HSE predicts that Zr on Si's site next to Zr on Si's site in alpha-quartz SiO2 (space group P3221) (charge +1, spin 1/2, about C1 symmetry, nucleus: O with 1 Si at 1.62 Å and 1 Zr at 1.90 Å, 2.51 Å from the atom with the most spin) has a principal component of A(¹⁷O) with the smallest absolute value of 0.97 MHz, a principal component of A(¹⁷O) with the second-largest magnitude of 1.38 MHz, a largest-magnitude principal value of the ¹⁷O hyperfine tensor of -22.5 MHz and an A_iso^core(¹⁷O) of 6.34 MHz.
HSE predicts that the La–La complex (LaHf–LaZr) in ordered Hf0.5Zr0.5O2 (space group No. 7) (polar orthorhombic phase, Hf and Zr in alternate (001) planes, charge -1, spin 1/2, about C1 symmetry, nucleus: O with 2 Hf at 2.07 to 2.11 Å and 1 Zr at 2.16 Å, 2.68 Å from the atom with the most spin) (remark: this charge is never the stable one; the defect's images may have set the spin's place) has a principal component of A(¹⁷O) with the smallest absolute value of 0.02 MHz, a principal component of A(¹⁷O) with the second-largest magnitude of 0.19 MHz, a largest-magnitude principal value of the ¹⁷O hyperfine tensor of -18.6 MHz and an A_iso^core(¹⁷O) of 5.17 MHz.